Formula; Symmetry; Case; Theory; Result
Ta8Zn; -; slab model of the (110) surface, ~14 Å thick, outermost Ta replaced by Zr; HSE06 hybrid DFT; WF 4.53 eV
K4BeP2; R-3m; (11-20) surface, film thickness 11.0 Å; WC; electron affinity χ 2.14 eV
Ag3AsS4; Pmn2_1; (100) surface, film thickness 7.7 Å; PET-OMat-S (machine-learned potential); E_surf 0.20 J m-2
Ti3NbGe5Si3; P2; point defect v_Ge[0] (next to 5 Ge, 2 Nb and 3 Ti), 36-atom supercell, elemental reference states; PET-OMAD-S (machine-learned potential); formation energy E_f 1.63 eV
Li2HOCl; P4mm; neutral Cl vacancy, 40-atom cell; mTASK; "net spin magnetization integrated over the cell 1 μ_B; largest atomic spin magnetic moment 0.006 μ_B"
A15 Nb3In; -; vanadium substituting for indium, doped with 12.5% vanadium; rev-vdW-DF2; D(E) averaged from about 0.4 eV below to about 0.4 eV above E_F 1.211 states/eV per atom
Pb7S3Se4; C2/m; (100) surface, film thickness 8.6 Å; PET-OMAD-S (machine-learned potential); E_surf 0.45 J m-2
Nb6Ru7; R-3m; -; r2SCAN meta-GGA; D(E) averaged from about 0.4 eV below to about 0.4 eV above E_F 1.122 states/eV per atom